Simulation summary

r²SCAN + spin-orbit coupling gives holes in LiSi2N3 (Cmc21) a thermoelectric power (TEP) at 300 K with doping of 1e+18 per cubic centimetre of 694 uV/K, a thermoelectric power (TEP) at 300 K with doping of 1e+19 per cubic centimetre of 496 uV/K, a thermoelectric power (TEP) at 300 K with doping of 1e+20 per cubic centimetre of 299 uV/K and a thermoelectric power (TEP) at 300 K with doping of 1e+21 per cubic centimetre of 113 uV/K. r²SCAN + spin-orbit coupling gives p-type transport in orthorhombic ZnHgSe₂ (Pmn2₁) (remark: The undoped crystal's own electrons and holes change the coefficient by 10 μV/K or more up to 10¹⁸ per cm³ at 600 K and up to 10¹⁹ at 900 K, and the second set's often at heavier doping and lower temperature too. Those values, of which some even have their sign reversed, hang on the gap, and on giving electrons and holes the same relaxation time. r2SCAN usually makes a gap too narrow. HSE06 gives these bands a gap of 0.81 eV) a thermoelectric power (TEP) at 300 K with doping of 1e+18 per cubic centimetre of 408 uV/K, a thermoelectric power (TEP) at 300 K with doping of 1e+19 per cubic centimetre of 224 uV/K, a thermoelectric power (TEP) at 300 K with doping of 1e+20 per cubic centimetre of 88 uV/K and a thermoelectric power (TEP) at 300 K with doping of 1e+21 per cubic centimetre of 35 uV/K. HSE06 + spin-orbit coupling predicts that conduction electrons in hydroxylborite (Mg₃BO₆H₃) has a thermoelectric power (TEP) at 300 K with doping of 1e+18 per cubic centimetre of -459 uV/K, a thermoelectric power (TEP) at 300 K with doping of 1e+19 per cubic centimetre of -265 uV/K, a thermoelectric power (TEP) at 300 K with doping of 1e+20 per cubic centimetre of -101 uV/K and a thermoelectric power (TEP) at 300 K with doping of 1e+21 per cubic centimetre of -20 uV/K. r²SCAN + spin-orbit coupling predicts that holes in Ag5SbS4 (Cmc21) (remark: The undoped crystal's own electrons and holes change the coefficient by 10 μV/K or more up to 10¹⁸ per cm³ at 900 K, and the second set's often at heavier doping and lower temperature too. Those values hang on the gap, and on giving electrons and holes the same relaxation time. r2SCAN usually makes a gap too narrow. HSE06 gives these bands a gap of 1.54 eV) has a thermoelectric power (TEP) at 300 K with doping of 1e+18 per cubic centimetre of 598 uV/K, a thermoelectric power (TEP) at 300 K with doping of 1e+19 per cubic centimetre of 402 uV/K, a thermoelectric power (TEP) at 300 K with doping of 1e+20 per cubic centimetre of 222 uV/K and a thermoelectric power (TEP) at 300 K with doping of 1e+21 per cubic centimetre of 63 uV/K. r²SCAN + spin-orbit coupling gives p-type transport in tetragonal In₂MgGeN₄ (I-42m) (remark: The undoped crystal's own electrons and holes change the coefficient by 10 μV/K or more up to 10¹⁸ per cm³ at 900 K, and the second set's often at heavier doping and lower temperature too. Those values hang on the gap, and on giving electrons and holes the same relaxation time. r2SCAN usually makes a gap too narrow. HSE06 gives these bands a gap of 1.94 eV) a thermoelectric power (TEP) at 300 K with doping of 1e+18 per cubic centimetre of 595 uV/K, a thermoelectric power (TEP) at 300 K with doping of 1e+19 per cubic centimetre of 398 uV/K, a thermoelectric power (TEP) at 300 K with doping of 1e+20 per cubic centimetre of 212 uV/K and a thermoelectric power (TEP) at 300 K with doping of 1e+21 per cubic centimetre of 102 uV/K. HSE06 + spin-orbit coupling predicts that conduction electrons in orthorhombic AgYSrSe₃ (Cmcm) has a thermoelectric power (TEP) at 300 K with doping of 1e+18 per cubic centimetre of -456 uV/K, a thermoelectric power (TEP) at 300 K with doping of 1e+19 per cubic centimetre of -262 uV/K, a thermoelectric power (TEP) at 300 K with doping of 1e+20 per cubic centimetre of -101 uV/K and a thermoelectric power (TEP) at 300 K with doping of 1e+21 per cubic centimetre of -29 uV/K. r²SCAN + spin-orbit coupling predicts that p-type transport in alpha-Ge₃N₄ has a thermoelectric power (TEP) at 300 K with doping of 1e+18 per cubic centimetre of 663 uV/K, a thermoelectric power (TEP) at 300 K with doping of 1e+19 per cubic centimetre of 465 uV/K, a thermoelectric power (TEP) at 300 K with doping of 1e+20 per cubic centimetre of 265 uV/K and a thermoelectric power (TEP) at 300 K with doping of 1e+21 per cubic centimetre of 53 uV/K. HSE06 + spin-orbit coupling predicts that p-type transport in NaCl-type BaO has a thermoelectric power (TEP) at 300 K with doping of 1e+18 per cubic centimetre of 650 uV/K, a thermoelectric power (TEP) at 300 K with doping of 1e+19 per cubic centimetre of 453 uV/K, a thermoelectric power (TEP) at 300 K with doping of 1e+20 per cubic centimetre of 261 uV/K and a thermoelectric power (TEP) at 300 K with doping of 1e+21 per cubic centimetre of 106 uV/K. HSE06 + spin-orbit coupling gives conduction electrons in tetragonal PtK₂Cl₄ (P4/mmm) a thermoelectric power (TEP) at 300 K with doping of 1e+18 per cubic centimetre of -524 uV/K, a thermoelectric power (TEP) at 300 K with doping of 1e+19 per cubic centimetre of -328 uV/K, a thermoelectric power (TEP) at 300 K with doping of 1e+20 per cubic centimetre of -149 uV/K and a thermoelectric power (TEP) at 300 K with doping of 1e+21 per cubic centimetre of -44 uV/K. r²SCAN + spin-orbit coupling gives p-type transport in triclinic CdC₇H₂O₆·3H₂O (P1) a thermoelectric power (TEP) at 300 K with doping of 1e+18 per cubic centimetre of 689 uV/K, a thermoelectric power (TEP) at 300 K with doping of 1e+19 per cubic centimetre of 492 uV/K, a thermoelectric power (TEP) at 300 K with doping of 1e+20 per cubic centimetre of 297 uV/K and a thermoelectric power (TEP) at 300 K with doping of 1e+21 per cubic centimetre of 126 uV/K. r²SCAN + spin-orbit coupling gives p-type transport in β2-ThNa₂F₆ (remark: The holes are so heavy that they may hop rather than move in bands, which the calculation assumes) a thermoelectric power (TEP) at 300 K with doping of 1e+18 per cubic centimetre of 773 uV/K, a thermoelectric power (TEP) at 300 K with doping of 1e+19 per cubic centimetre of 575 uV/K, a thermoelectric power (TEP) at 300 K with doping of 1e+20 per cubic centimetre of 377 uV/K and a thermoelectric power (TEP) at 300 K with doping of 1e+21 per cubic centimetre of 179 uV/K. DFT-HSE06 gives conduction electrons in monoclinic ErO₂H₂Cl (P2₁/m) a thermoelectric power (TEP) at 300 K with doping of 1e+18 per cubic centimetre of -489 uV/K, a thermoelectric power (TEP) at 300 K with doping of 1e+19 per cubic centimetre of -294 uV/K, a thermoelectric power (TEP) at 300 K with doping of 1e+20 per cubic centimetre of -122 uV/K and a thermoelectric power (TEP) at 300 K with doping of 1e+21 per cubic centimetre of -39 uV/K.